Calculated properties

Crystal; Space group; experiment; Functional; Remark; Result
ZrSe3; Cmcm; -; r2SCAN+rVV10; -; "average Bader volume of Zr 13.2 Å3; average Bader volume of Se 28.2 Å3"
tetragonal AuNNp; P4/nmm, #129; -; r2SCAN; -; calculated bandgap energy 0.0 eV
orthorhombic C₂Nb₂Ta; Immm, #71; -; r2SCAN; -; "average Bader volume of Ta 15.3 Å3; average Bader volume of Nb 13.6 Å3; average Bader volume of C 11.4 Å3"
monoclinic Ca₂LuO₆Ru; P2₁/c, #14; -; r2SCAN; -; magnetic moment per atom 0.0 μ_B/atom
triclinic Al₂MgO₁₆Si₆; P1, #1; -; r2SCAN; -; average volume per atom 14 A^3/atom
ZrSb; P63/mmc; -; r2SCAN+rVV10; -; "absolute value of eQV_zz/h at the antimony nucleus 37.3 MHz; frequency of the uppermost Sb NQR line 11.2 MHz"
CdThMo3O12; P63/m; -; r2SCAN + spin-orbit coupling; -; Eg (r2SCAN+SOC) 4.13 eV
tetragonal Ni₆RhZn; P4/mmm, #123; -; r2SCAN; -; "average Bader volume of Ni 10.9 Å3; average Bader volume of Rh 14.3 Å3; average Bader volume of Zn 10.6 Å3"
trigonal Cu₂O₄PrY; P-3m1, #164; -; HSE06; 4f levels left out; calculated bandgap energy 3.8 eV
Mn3PaO6; P1; -; HSE06; -; calculated bandgap energy 2.5 eV
Chevrel phase CdMo₆S₈; -; band gap = 0 eV (Chevrel, a metal, no gap); HSE06; -; calculated bandgap energy 0.0 eV
Mg8RuAu2; Immm; -; r2SCAN; -; "optical dielectric constant (real part, 633 nm) -5.3; optical dielectric constant (imaginary part, 633 nm) 20"
tetragonal AgAu₂Mg₃Sc₂; P-4m2, #115; -; r2SCAN; -; "R at λ = 450 nm 39 %; R at λ = 550 nm 46 %; R at λ = 633 nm 51 %; R at λ = 650 nm 53 %"
K4InBr4Cl; I4/m; -; r2SCAN+rVV10; -; "mean Bader charge on potassium atoms 0.84 e; mean Bader charge on indium atoms 0.72 e; mean Bader charge on bromine atoms -0.81 e; mean Bader charge on chlorine atoms -0.83 e"
monoclinic Bi₂La₆SbTe₃; C2/m, #12; -; r2SCAN+rVV10; -; average volume per atom 35 A^3/atom
C32H28Co3N6O10; P-1; -; r2SCAN+rVV10; -; "pressure derivative of the band gap -82.8 meV/GPa; calculated dE_g/d ln V 1.76 eV; calculated slope of the minimum direct gap vs. ln(V/V0) 1.28 eV; logarithmic volume derivative of the magnetic moment -0.05; bulk modulus 21.2 GPa"
triclinic CuPdSe₂; P-1, #2; -; r2SCAN; -; "ε″ (interband, 0.5 eV) 29; ε″ (interband, 0.75 eV) 19; ε″ (interband, 1 eV) 14; ε″ (interband, 1.25 eV) 14; ε″ (interband, 1.5 eV) 14; ε″ (interband, 2 eV) 14"
Ni2Ir; Cmcm; -; r2SCAN; -; D(EF) 1.28 per eV per atom
monoclinic Be₂Cs₂MgS₄; C2/m, #12; -; HSE06; -; calculated bandgap energy 3.8 eV
tetragonal CaLa₂PtSr; P4/mmm, #123; -; r2SCAN; -; "unscreened free-electron (Drude) plasma energy 2.88 eV; unscreened plasma energy (minimum over polarisation directions) 2.50 eV; lowest plasmon frequency 10.13 eV; −Re(ε)/Im(ε) at a wavelength of 633 nm 0.50; percentage of solar radiation absorbed by an opaque slab 43 %; visible light transmittance of a 10 nm film 41 %"
orthorhombic Ge₃Ni₅; Cmmm, #65; -; r2SCAN; -; B0 181 GPa
triclinic Cr₂MnO₂₄P₆V₃; P1, #1; -; r2SCAN+U; -; "electron density-of-states effective mass 21 m₀; Nc at room temperature 2.4e+21 per cm³; energy of the next same-spin conduction band above the lowest conduction band 0.01 eV; effective mass of holes 38 m₀; m*_DOS,h 15 m₀; 300 K effective density of valence-band states NV 1.5e+21 per cm³"
Y2Ni3RhAs4; P-4m2; -; r2SCAN; -; "number of 4d electrons per yttrium atom in filled states 2.2; occupied Y 4d band centre relative to EF -3.25 eV; number of 3d electrons per nickel atom in filled states 8.9; occupied Ni 3d band centre relative to EF -2.42 eV; number of 4d electrons per rhodium atom in filled states 8.3; occupied Rh 4d band centre relative to EF -2.92 eV"
K3MoO4F; Pnma; -; r2SCAN; -; "Vzz(Mo) 1.40 ×10²¹ V/m²; Mo-site field-gradient asymmetry parameter 0.10; absolute value of eQV_zz/h at the molybdenum nucleus 0.744 MHz; frequency of the uppermost Mo NQR line 0.223 MHz; Vzz(F) -1.48 ×10²¹ V/m²; F-site field-gradient asymmetry parameter 0.00"